When the tetragonal MgMnSi(100) surface (space group No. 129) (9.5-Å-thick slab) is calculated with DFT-PBEsol, the average nearest-neighbor distance is 2.480 angstrom, the height difference between the highest and lowest nuclei in the film is 7.732 angstrom and the minimum interatomic distance is 2.330 angstrom. When NbCr (space group Pm-3m) is calculated with rVV10, the electronic DOS in a window of about ±0.2 eV centered on the Fermi energy is 0.926 states/eV per atom, the Fermi-surface average of v$_F$ is 5.177 10⁵ m/s, the isotropic shear modulus μ (Hill approximation) is 61.05 GPa, the VRH-averaged elastic modulus E is 166.5 GPa, the C$_{11}$ is 345.6 GPa and the C$_{12}$ is 133.2 GPa. We ran r2SCAN+rVV10 on a sheet of rhombohedral CrCl$_3$ (1 ML) and found that its IP is 7.42 eV. When the neutral carbon vacancy (VC) (site 3 of 3) in monoclinic GaSi$_3$C$_3$N (space group No. 6) (relative to the pure elements, supercell of 32 atoms) is calculated with r2SCAN+rVV10 (remark: doubtful: it includes the strain energy of another functional's geometry), the E$_{form}$ is 5.34 eV.